Q: What does LDA give for vacancy-compensated Y-doped Hf$_{0.25}$Zr$_{0.75}$O$_2$ (monoclinic, P21/c) with 6.25% Y on cation sites and 1.56% vacancies on O sites (fully relaxed, single Zr$_{23}$Hf$_7$Y$_2$O$_{63}$ SQS)?
A: The shortest edge of the pseudocubic cell is 5.113 Å, the middle edge of the pseudocubic cell is 5.174 Å and the longest edge of the pseudocubic cell is 5.263 Å.

Task: estimate the LDA result for monoclinic (P21/c) HfO2 with Al on 12.5% of the cation sites and Mo on 6.25% of the cation sites (stress-free, one quasi-random Hf26Al4Mo2O64 cell) (remark: not checked against measurements).
Answer: shortest edge of the pseudocubic cell 5.004 Å, middle edge of the pseudocubic cell 5.058 Å and longest edge of the pseudocubic cell 5.222 Å

Task: estimate the PBEsol result for Lu-doped, O-deficient tetragonal HfO$_2$ (P42/nmc) with Lu on 6.25% of cation sites and compensating vacancies on 1.56% of O sites (film constrained in plane to the (111) net of the polar phase, biaxially strained by 0%, own lowest-energy orientation, alloy modeled by one Hf$_{30}$Lu$_2$O$_{63}$ SQS) (remark: not checked against measurements).
Answer: shortest edge of the pseudocubic cell 5.063 Å, middle edge of the pseudocubic cell 5.070 Å and longest edge of the pseudocubic cell 5.155 Å

Task: estimate the r2SCAN result for P42/nmc-phase ZrO$_2$ with 3.12% Mg cation substitution, charge-compensated by vacancies on 1.56% of O sites, plus uncompensated vacancies on another 1.56% of O sites (fully relaxed, single Zr$_{31}$MgO$_{62}$ SQS) (remark: not checked against measurements).
Answer: shortest edge of the pseudocubic cell 5.088 Å, middle edge of the pseudocubic cell 5.088 Å and longest edge of the pseudocubic cell 5.206 Å

Q: What does PBEsol give for vacancy-compensated Zn-doped ZrO$_2$ (monoclinic, P21/c) with 3.12% Zn on cation sites and 1.56% vacancies on O sites (film constrained in plane to the (001) net of the polar phase, biaxially strained by +2%, own lowest-energy orientation, alloy modeled by one Zr$_{31}$ZnO$_{63}$ SQS) (remark: not checked against measurements)?
A: The shortest edge of the pseudocubic cell is 5.147 Å, the middle edge of the pseudocubic cell is 5.150 Å and the longest edge of the pseudocubic cell is 5.356 Å.

Task: estimate the PBEsol result for antipolar orthorhombic Pbca Hf$_{0.5}$Zr$_{0.5}$O$_2$ with cation fractions of 3.12% zinc and 3.12% tungsten (fully relaxed, single Hf$_{15}$Zr$_{15}$ZnWO$_{64}$ SQS) (remark: not checked against measurements).
Answer: shortest edge of the pseudocubic cell 5.000 Å, middle edge of the pseudocubic cell 5.055 Å and longest edge of the pseudocubic cell 5.222 Å

Q: What does r2SCAN+rVV10 give for t-ZrO$_2$ (P42/nmc) doped with N and Cl at 3.12% and 3.12% of the anion positions, respectively (fully relaxed Zr$_{32}$O$_{60}$N$_2$Cl$_2$ supercell) (remark: not checked against measurements; the tetragonal cell is distorted, and is tetragonal only on average)?
A: The shortest edge of the pseudocubic cell is 5.127 Å, the middle edge of the pseudocubic cell is 5.140 Å and the longest edge of the pseudocubic cell is 5.275 Å.

Q: What does r2SCAN give for cation-anion co-doped ZrO$_2$ (Sc on 3.12% of metal sites, H on 1.56% of anion sites) in the antipolar orthorhombic Pbca phase (fully relaxed, single Zr$_{31}$ScO$_{63}$H SQS) (remark: not checked against measurements)?
A: The shortest edge of the pseudocubic cell is 5.043 Å, the middle edge of the pseudocubic cell is 5.099 Å and the longest edge of the pseudocubic cell is 5.264 Å.

Task: estimate the LDA result for N:ZrO$_2$ (antipolar Pbca, N on 3.12% of anion sites, compensating V_O on 1.56% of O sites) (lattice-matched to the (111) plane of the polar phase at +2% biaxial strain, in its own lowest-energy orientation, Zr$_{32}$O$_{61}$N$_2$ supercell) (remark: not checked against measurements).
Answer: shortest edge of the pseudocubic cell 5.041 Å, middle edge of the pseudocubic cell 5.095 Å and longest edge of the pseudocubic cell 5.243 Å

Q: What does r2SCAN+rVV10 give for centrosymmetric tetragonal P42/nmc ZrO$_2$ with S on 1.56% of the anion positions (fully relaxed Zr$_{32}$O$_{63}$S supercell) (remark: not checked against measurements)?
A: The shortest edge of the pseudocubic cell is 5.109 Å, the middle edge of the pseudocubic cell is 5.114 Å and the longest edge of the pseudocubic cell is 5.245 Å.

Q: What does LDA give for polar orthorhombic (Pca21) Hf0.5Zr0.5O2 with Ba on 3.12% of the cation sites and compensating vacancies on 1.56% of the O sites (clamped to the polar phase's (111) plane at -3% biaxial strain, in its own lowest orientation, one quasi-random Zr16Hf15BaO63 cell) (remark: not checked against measurements)?
A: The shortest edge of the pseudocubic cell is 4.949 Å, the middle edge of the pseudocubic cell is 4.983 Å and the longest edge of the pseudocubic cell is 5.150 Å.

Q: What does PBEsol give for polar orthorhombic (Pca21) HfO$_2$ with Y on 6.25% of the cation sites and compensating vacancies on 1.56% of the O sites (film constrained in plane to the (111) net of the polar phase, biaxially strained by +2%, own lowest-energy orientation, alloy modeled by one Hf$_{30}$Y$_2$O$_{63}$ SQS) (remark: not checked against measurements)?
A: The shortest edge of the pseudocubic cell is 5.076 Å, the middle edge of the pseudocubic cell is 5.104 Å and the longest edge of the pseudocubic cell is 5.282 Å.

Q: What does PBEsol give for polar orthorhombic (Pca21) Hf$_{0.5}$Zr$_{0.5}$O$_2$ with N on 3.12% of the anion sites and compensating vacancies on 1.56% of the O sites (film constrained in plane to the (111) net of the polar phase, biaxially strained by 0%, own lowest-energy orientation, alloy modeled by one Hf$_{16}$Zr$_{16}$O$_{61}$N$_2$ SQS) (remark: not checked against measurements)?
A: The shortest edge of the pseudocubic cell is 5.037 Å, the middle edge of the pseudocubic cell is 5.073 Å and the longest edge of the pseudocubic cell is 5.247 Å.

Q: What does r2SCAN give for tetragonal HfO$_2$:Y,Mo (P42/nmc, 12.5% Y and 6.25% Mo relative to all cations) (fully relaxed, single Hf$_{26}$Y$_4$Mo$_2$O$_{64}$ SQS) (remark: not checked against measurements; the tetragonal cell is distorted, and is tetragonal only on average)?
A: The shortest edge of the pseudocubic cell is 5.093 Å, the middle edge of the pseudocubic cell is 5.118 Å and the longest edge of the pseudocubic cell is 5.213 Å.

Q: What does HSE06 give for Mg/W co-substituted HfO$_2$ (monoclinic, P21/c) with cation fractions of 3.12% and 3.12%, respectively (fully relaxed, single Hf$_{30}$MgWO$_{64}$ SQS) (remark: not checked against measurements)?
A: The shortest edge of the pseudocubic cell is 5.120 Å, the middle edge of the pseudocubic cell is 5.161 Å and the longest edge of the pseudocubic cell is 5.299 Å.

Task: estimate the r2SCAN result for Mg/Ta co-substituted HfO$_2$ (monoclinic, P21/c) with cation fractions of 3.12% and 6.25%, respectively (fully relaxed, single Hf$_{29}$Ta$_2$MgO$_{64}$ SQS) (remark: not checked against measurements).
Answer: shortest edge of the pseudocubic cell 5.101 Å, middle edge of the pseudocubic cell 5.168 Å and longest edge of the pseudocubic cell 5.288 Å